Calculated properties

r2SCAN meta-GGA gives AuSbTeO6 (space group P-31c, #163) an interband onset of 0.42 eV, a sunlight absorbed by an opaque piece of 86 %, a daylight through a 10 nm film of 80 %, a width of hyperbolic range of 0.00 eV and a mean interband ε2 from 800 to 2500 nm of 2.3.

r2SCAN meta-GGA gives Ag4SnP10 (space group R3m, #160) an interband onset of 1.17 eV, a sunlight absorbed by an opaque piece of 62 %, a daylight through a 10 nm film of 37 %, a width of hyperbolic range of 0.00 eV and a mean interband ε2 from 800 to 2500 nm of 1.5.

r2SCAN+rVV10 predicts that SnTe (space group Cmcm, #63) has an interband onset of 0.73 eV, a plasmonic quality −ε1/ε2 at 633 nm of 0.21, a sunlight absorbed by an opaque piece of 38 %, a daylight through a 10 nm film of 15 %, a width of hyperbolic range of 0.00 eV and a mean interband ε2 from 800 to 2500 nm of 23.

r2SCAN meta-GGA predicts that Ca3Mg4Si4 (space group Immm, #71) has an interband onset of 0.37 eV, a sunlight absorbed by an opaque piece of 53 %, a daylight through a 10 nm film of 15 %, a width of hyperbolic range of 0.13 eV and a mean interband ε2 from 800 to 2500 nm of 2.5.